compound & symmetry & system & method & remark & result \\
\hline
hydroxylated monoclinic ZrO2(001), with 7.5 bridging OH per nm² & - & reaction O-Ti(NMe2)3* + H2O → O-Ti(NMe2)2(OH)* + HNMe2 (co-reactant's ligand exchange; following O-H* + Ti(NMe2)4 → O-Ti(NMe2)3* + HNMe2; the grafted Ti is bonded to two O and one OH of the surface), in-plane supercell area of 1.07 nm² & r²SCAN+rVV10 & - & TS bond length of the new H-N bond 1.34 Å; TS bond length of the new Ti-O bond 2.36 Å; TS bond length of the scissile O-H bond 1.14 Å; TS bond length of the scissile Ti-N bond 2.13 Å; lower bound on the magnitude of the TS imaginary frequency 535 cm⁻¹ \\
AlN:Ca,Hf (16.7 and 16.7 cat%, respectively), layered hexagonal structure with the layers fixed flat & - & wz (0001) in-plane lattice, ε∥ = +2%, 1 SQS, Al32Ca8Hf8N48 & PBEsol & not checked against measurements & lattice parameter a 3.369 Å; unit-cell parameter c 4.518 Å \\
amorphous InGaZnO4 generated with a cooling rate of 3 K/ps & - & O atom (of a hydroxyl; neighbours Zn at 2.08 Å (which has 3 O), In at 2.15 Å (6 O), In at 2.43 Å (6 O); H at 0.968 Å; 0.97 Å from the defect) at interstitial H (charge -1; as a hydroxyl; nearest metals Zn at 2.5 Å, In at 2.6 Å, In at 2.7 Å, In at 2.7 Å and In at 2.7 Å) & LAK on r²SCAN geometries & such values missed their lab check; a learned potential made the glass; metals trap two of the electrons, and in HSE06 such forms are almost never as stable as charge +1; includes a lasting rearrangement of the glass & ¹⁷O quadrupolar coupling constant C_Q -6.37 MHz; EFG asymmetry parameter η 0.20 \\
Si2H6 adsorbed on the Co/Si-terminated (100) surface of CoSi at an acetylacetonate precoverage of 2.6 nm⁻² & - & 1.56 nm² cell, acac: acetylacetonate & r²SCAN+rVV10//rev-vdW-DF2 & the same calculation in rev-vdW-DF2 missed its lab check on clean surfaces; the surface itself rearranges; the layer rearranges into a higher form than its reference, and a lower one may exist; it may split as it lands; an adsorbed state may be short-lived; the slab's lower magnetic state isn't used; the clean surface's cell may differ in width & adsorption energy penalty vs. the clean surface (positive = weaker binding) 1.97 eV \\
thermal ALD of ZrSi2 on Si-terminated ZrSi2(021) (axes c < a < b) from Zr(N(CH3)2)3Cp, then SiHCl3, then H2 & - & doses: 10 Pa for 2 s then 100 Pa for 10 s then 100 Pa for 10 s, with 5 s purges & a mean-field microkinetic model on RPBE//rev-vdW-DF2 (worse than guessing on published processes) & this model missed its lab check; the model has no sink for the precursor's carbon, so any that stays limits growth; some by-products' volatility is assumed; saturation is unsure, as dense layers rebuild the surface; no growth of ZrSi2; that may be false, as this functional puts deposition too far uphill & net Si deposition per ALD cycle at 100 °C 0.00 atoms/nm²; net Zr deposition per ALD cycle at 100 °C 0.00 atoms/nm²; net Si deposition per ALD cycle at 200 °C 0.00 atoms/nm²; net Zr deposition per ALD cycle at 200 °C 0.00 atoms/nm²; net Si deposition per ALD cycle at 300 °C 0.00 atoms/nm²; net Zr deposition per ALD cycle at 300 °C 0.00 atoms/nm² \\
H-terminated Si(110) (initially one H per surface Si) with 0.8 H atoms per nm² replaced by F & - & recoil ejection of SiF from the surface, 10.1 eV of recoil energy imparted along the outward normal to the entire SiF moiety, attached via 3 Si–Si bonds with its Si lying 1.31 Å beneath the topmost atom, 1.25 nm² simulation cell, 0 K, single run & r²SCAN molecular dynamics & - & restoring force on SiF at 8.34 fs 3.21 eV/Å; restoring force on SiF at 17.1 fs 4.12 eV/Å; restoring force on SiF at 27.6 fs 4.07 eV/Å; restoring force on SiF at 39.6 fs 2.71 eV/Å; restoring force on SiF at 53.1 fs 1.95 eV/Å; restoring force on SiF at 71.1 fs 1.14 eV/Å \\
Re adatom on Ti(0001) & - & - & r²SCAN+rVV10 & this method missed its lab check on metal adatoms & ΔE_ads from the free atom (negative = exothermic) -6.207 eV \\
glassy GeS2 & - & reaction S-S + NH3 → S-NH2 + H-S of one molecule with one S-S bond, at one 2.05 Å bond picked for a low transition state and for a low product, with the attacked S bonded to 1 S and 1 Ge, and the leaving S to 1 S and 1 Ge at an angle of 104° to the bond & PBE0-D3(BJ) on r²SCAN+rVV10 geometries & the same calculation in r2SCAN+rVV10 missed its lab check on reaction energies; a learned potential made the glass; other bonds change too & product-state energy with the free molecule plus empty glass as the zero of energy (negative = more stable) -0.48 eV \\
alpha-Al2O3 & - & Re(Al) center, spin-1/2 center with charge -1 and roughly C1 symmetry & r²SCAN on HSE06 geometries & - & total spin population on the Al atoms 0.02 electrons; total spin population on the O atoms 0.21 electrons; total spin population on the Re atoms 0.77 electrons \\
O2(ads) → 2 O(ads) on the Ir(211) surface with a preadsorbed hfac coverage of 1.6 nm⁻² & - & 1.82 nm² cell, hfac: hexafluoroacetylacetonate & harmonic transition-state theory on RPBE//rev-vdW-DF2 & any barrier to entering the layer is left out & base-10 logarithm of the reaction probability per incident gas molecule at 300 °C, if not blocked by the layer 0.0 \\
wurtzite GaN & P63mc & O on N's site next to a vacancy of N, charge +1, spin 1/2, about Cs symmetry, nucleus: Ga with 3 N at 1.94 to 1.97 Å, 3.12 Å from the atom with the most spin, mean of 2 alike & HSE06 & - & ⁶⁹Ga quadrupole coupling constant 35.5 MHz; EFG asymmetry parameter η 0.29; ∫(ρ↑ − ρ↓) dV over the atom's Voronoi cell 0.149 electrons; integrated s spin density inside the atomic PAW sphere 0.033 electrons; integrated p spin density inside the atomic PAW sphere 0.047 electrons; d-projected spin magnetization within the atom's PAW sphere 0.006 electrons \\
(2×1)-reconstructed Ge(100) with SH/H-capped dimers (one of each per dimer), every SH on the same side of the row & - & etch step (*Ge)2(*GeH)Ge(SH) + HF(g) + HF(g) → (*Ge)2GeF(SH) + *GeH2 + HF(g) (HF breaking the Ge-Ge dimer bond, with a second HF as the proton's relay), starting bond lengths at the Ge site: S 2.26, Ge 2.45, Ge 2.46, Ge 2.50 Å, 1.28 nm² cell & transition-state theory on RPBE//r²SCAN+rVV10 & r2SCAN+rVV10 missed its lab check on barriers; the relay never takes the proton & log10 of the rate coefficient in s⁻¹ for crossing the activation barrier from the adsorbed state, 25 °C -10.8 \\